Computed values

Within GGA-PBEsol, ZnLiNaSiSe4 in #7 is found to have a Debye temperature from elastic constants of 201.5 K.
HfNa2SeO6 in #148 was studied in GGA-PBEsol, where its Debye temperature from elastic constants equals 569.1 K.
Within GGA-PBEsol, InPO4 in I41/amd is found to have a Debye temperature from elastic constants of 514.4 K.
Within GGA-PBEsol, Al2ZrSi in #63 is found to have a Debye temperature from elastic constants of 535.5 K.
Within GGA-PBEsol, ordered Al2Sn0.5Si0.5Te in #82 is found to have a Debye temperature from elastic constants of 285.7 K.
Within GGA-PBEsol, BaO2 (barium dioxide) in #63 is found to have a Debye temperature from elastic constants of 206.9 K.
CdCaC4N4S4 in #5 was studied in GGA-PBEsol, where its Debye temperature from elastic constants equals 192.2 K.
Within GGA-PBEsol, YFrS2 in #194 is found to have a Debye temperature from elastic constants of 238.5 K.
Pt3Nb in #139 was studied in GGA-PBEsol, where its Debye temperature from elastic constants equals 346.1 K.
Ba2AlGa3O8 in P1 was studied in r²SCAN, where its Debye temperature from elastic constants equals 365.6 K.
Within r²SCAN, ordered In0.5Al0.5P0.5As0.5 in #115 is found to have a Debye temperature from elastic constants of 346.9 K.
ZnAg2SiSe4 in #7 was studied in r²SCAN, where its Debye temperature from elastic constants equals 209.0 K.
Within GGA-PBEsol, Pd2YLa in #123 is found to have a Debye temperature from elastic constants of 198.8 K.
ordered Mg0.5Cd0.5Sc in #123 was studied in GGA-PBEsol, where its Debye temperature from elastic constants equals 329.9 K.
BaSr2CaO4 in P4/mmm was studied in rigid-ion Morse (force field), where its Debye temperature from elastic constants equals 361.9 K.
SnNiGe in #216 was studied in GGA-PBEsol, where its Debye temperature from elastic constants equals 250.6 K.